Simulation summary

We ran MEAM (force field) on the (001) surface of TiPt8 (I4/mmm) (7.9 Å film) and found that its surface energy per unit area is 2.5 J/m2.
We ran PBE+D3 on the (11-20) surface of Al2PAs (R3m) (5.9 Å film) (remark: doubtful: it includes the strain energy of another functional's geometry) and found that its surface energy per unit area is 1.0 J/m2.
When the (001) surface of Nb5Se2S2 (C2/m) (20.8 Å film) is calculated with PBEsol, the surface energy per unit area is 0.9 J/m2.
We ran LDA on Si$_3$C$_2$Ge (100) (I-4m2) (9.8 Å slab) (remark: doubtful: it includes the strain energy of another functional's geometry) and found that its surface energy per unit area is 1.3 J/m2.
When PdPtSe$_2$S$_2$ (001) (P2$_1$/c) (8.4 Å slab) is calculated with PET-MAD-S 1.6+D3(BJ) (machine-learned potential), the surface energy per unit area is 0.9 J/m2.
We ran PET-OMAD-S (machine-learned potential) on MnP-type PdGe (001) (Pnma) (9.3 Å slab) and found that its surface energy per unit area is 1.3 J/m2.
We ran r2SCAN on Al$_2$Sc$_3$N$_5$ (100) (C2/m) (13.2 Å slab) (remark: doubtful: it includes the strain energy of another functional's geometry) and found that its surface energy per unit area is 3.2 J/m2.
When AlAg (11-20) (R-3m) (4.4 Å slab) is calculated with r2SCAN+SOC (remark: doubtful: it includes the strain energy of another functional's geometry), the surface energy per unit area is 1.1 J/m2.
In the lab, SiC (hexagonal, P63mc) shows a mean surface energy of 3 J/m². We ran PBEsol on SiC (11-20) (R-3m) (10.8 Å slab) and found that its surface energy per unit area is 2.6 J/m2.
When MgSnO$_2$ (100) (P4/nmm) (6.2 Å slab) is calculated with PBE, the surface energy per unit area is 0.6 J/m2.
We ran PW91 on NbTa$_2$C$_3$ (110) (I4/mmm) (8.9 Å slab) (remark: doubtful: it includes the strain energy of another functional's geometry) and found that its surface energy per unit area is 1.6 J/m2.
We ran SCAN on AlGa$_2$As$_3$ (11-20) (P3m1) (10.2 Å slab) (remark: doubtful: it includes the strain energy of another functional's geometry) and found that its surface energy per unit area is 0.8 J/m2.
We ran PET-OMat-S (machine-learned potential) on Ni$_2$Pt (001) (Immm) (3.9 Å slab) and found that its surface energy per unit area is 2.0 J/m2.
We ran PET-OMAD-S (machine-learned potential) on SnPdAg$_2$ (11-20) (P3m1) (6.1 Å slab) and found that its surface energy per unit area is 0.8 J/m2.
We ran EAM (force field) on CuNiCo (110) (Imm2) (10.1 Å slab) and found that its surface energy per unit area is 1.7 J/m2.
We ran PET-OMat-S (machine-learned potential) on Ti$_2$HfN$_3$ (110) (I4/mmm) (6.5 Å slab) and found that its surface energy per unit area is 1.1 J/m2.
We ran rSCAN on cubic Mg$_2$Ge (111) (14.7 Å slab) (remark: doubtful: it includes the strain energy of another functional's geometry) and found that its surface energy per unit area is 0.6 J/m2.
We ran PET-OMat-S (machine-learned potential) on AlNiCoFe (110) (P4mm) (4.1 Å slab) and found that its surface energy per unit area is 1.8 J/m2.
We ran LDA on Zr$_3$C$_2$N (10-10) (P6$_3$22) (4.9 Å slab) (remark: doubtful: it includes the strain energy of another functional's geometry) and found that its surface energy per unit area is 3.1 J/m2.
When AlIn$_2$P$_2$As (11-20) (P3m1) (8.3 Å slab) is calculated with revTPSS (remark: doubtful: it includes the strain energy of another functional's geometry), the surface energy per unit area is 0.5 J/m2.
We ran r2SCAN on B27 FeB (001) (7.9 Å slab) (remark: doubtful: it includes the strain energy of another functional's geometry) and found that its surface energy per unit area is 2.4 J/m2.
When AgO$_4$I (001) (I4$_1$/a) (5.8 Å slab) is calculated with r2SCAN, the surface energy per unit area is 0.3 J/m2.
We ran PBEsol on the (110) surface of HfCoIrSi2 (Cmme) (9.5 Å film) and found that its surface energy per unit area is 2.3 J/m2.
We ran PBEsol on the (010) surface of Ca2Ge (Pnma) (7.2 Å film) and found that its surface energy per unit area is 0.9 J/m2.
When the (010) surface of HfTiO4 (P21212) (7.6 Å film) is calculated with vdW-DF-cx (remark: doubtful: it includes the strain energy of another functional's geometry), the surface energy per unit area is 1.7 J/m2.
In experiments on MgO (Fm-3m), the mean surface energy is 1 J/m² (298 K). We ran PBEsol on h-MgO (11-20) (8.7 Å slab) and found that its surface energy per unit area is 1.2 J/m2.
We ran PBE on NiCo$_2$Si$_6$ (10-10) (P-3m1) (9.8 Å slab) and found that its surface energy per unit area is 1.8 J/m2.
We ran PBE on TaSiC$_2$ (10-10) (P6$_3$mc) (8.3 Å slab) and found that its surface energy per unit area is 1.5 J/m2.
When rutile GeO$_2$ (100) (P4$_2$/mnm) (11.2 Å slab) is calculated with rigid-ion Morse (force field), the surface energy per unit area is 2.1 J/m2.
When YLaO$_3$ (11-20) (P3m1) (3.8 Å slab) is calculated with MACE-MPA-0 (machine-learned potential), the surface energy per unit area is 0.9 J/m2.
We ran PBE on Al$_2$Ga$_3$P$_4$As (100) (Imm2) (5.9 Å slab) and found that its surface energy per unit area is 0.8 J/m2.
We ran PET-OMat-S (machine-learned potential) on Heusler InAg$_2$Li (110) (7.1 Å slab) (remark: doubtful: the cell's symmetry or starting geometry may have kept it from a lower structure) and found that its surface energy per unit area is 0.7 J/m2.